Simulation summary

* Ca3FeScSi3O12 (space group Ia-3): r2SCAN+U E above hull 2 meV/atom, D_calc 3.68 g/cm³
* CaP3O9 (space group C222_1): DFT-r2SCAN n-type DOS effective mass 5.9 m0, CB effective density of states at 300 K 3.6e+20 cm⁻³, separation between the lowest conduction band and the next one of the same spin 0.00 eV, hole mass 9.4 m0, hole DOS effective mass 6.2 m0, valence-band effective DOS at 300 K 3.9e+20 cm⁻³
* LaAg4Au (space group F-43m): DFT-r2SCAN ε_2 at 3 eV excluding the intraband (Drude) term 7.9, ε_2 at 5 eV excluding the intraband (Drude) term 5.6
* Li2Ti6O13 (space group C2/m): DFT-r2SCAN hydrostatic pressure coefficient of the energy gap 22.4 meV/GPa, calculated slope of E_g versus the natural logarithm of volume -3.09 eV, calculated derivative of the smallest direct gap with respect to ln V -2.93 eV, inverse volume compressibility 138 GPa
* YbZr2Ru3 (space group P4/mmm): DFT-r2SCAN Yb-5d N(E_F) per eV per Yb atom 0.36, Yb-4f N(E_F) per eV per Yb atom 2.64, Zr-4d N(E_F) per eV per Zr atom 0.23, Ru-4d N(E_F) per eV per Ru atom 0.32
* ordered BaZn2Sn0.5Ge1.5 (space group P-4m2): DFT-r2SCAN ε_2 at 0.5 eV excluding the intraband (Drude) term 54, ε_2 at 0.75 eV excluding the intraband (Drude) term 23, ε_2 at 1 eV excluding the intraband (Drude) term 13, ε_2 at 1.25 eV excluding the intraband (Drude) term 8.3, ε_2 at 1.5 eV excluding the intraband (Drude) term 9.8, ε_2 at 2 eV excluding the intraband (Drude) term 20
* Ti3Co2Rh (space group P4/mmm): DFT-r2SCAN bulk modulus 177 GPa
* NiIrB (space group Fdd2): DFT-r2SCAN mean atoms-in-molecules (AIM) basin volume for Ni 11.1 Å3, mean atoms-in-molecules (AIM) basin volume for Ir 15.9 Å3, mean atoms-in-molecules (AIM) basin volume for B 6.3 Å3
* MoTeS (space group R3m): DFT-HSE06 calculated E_gap 0.9 eV
* Sr2Rh4ZnGa3 (space group P-4m2): DFT-r2SCAN bulk modulus 104 GPa
* Y2Se (space group Cmcm): r2SCAN+rVV10 ε_2 at 3 eV excluding the intraband (Drude) term 6.8, ε_2 at 5 eV excluding the intraband (Drude) term 6.3
* Ca2PaNpO8 (space group P2/m): r2SCAN shifted to the HSE06 gap n (λ = 589 nm, E at 22° to c) 2.27, refractive index at 589 nm for light polarized at 27° to a 2.56, real part of the refractive index for E ∥ b at 589 nm 2.71
* Y5ZnAl4 (space group P4/mmm): DFT-r2SCAN unscreened intraband plasma energy 3.27 eV, smallest principal Drude plasma energy ħω_p 2.53 eV, lowest plasmon energy 13.45 eV, localized surface plasmon resonance quality factor −ε_1/ε_2 at 633 nm 0.04, solar absorptivity of the opaque material 43 %, daylight transmittance of a 10 nm film 17 %
* La3GdO4Br4 (space group P4mm): DFT-r2SCAN mean atoms-in-molecules (AIM) basin volume for La 19.6 Å3, mean atoms-in-molecules (AIM) basin volume for Gd 16.4 Å3, mean atoms-in-molecules (AIM) basin volume for O 12.9 Å3, mean atoms-in-molecules (AIM) basin volume for Br 34.2 Å3
* ordered SrBr0.5Cl1.5 (space group Amm2): DFT-HSE06 calculated direct band gap 6.12 eV, calculated band gap with SOC 6.07 eV
* Mg2Zn2As3 (space group C2/m): DFT-r2SCAN d_NN(Zn–As) 2.48 Å, d_NN(Mg–As) 2.67 Å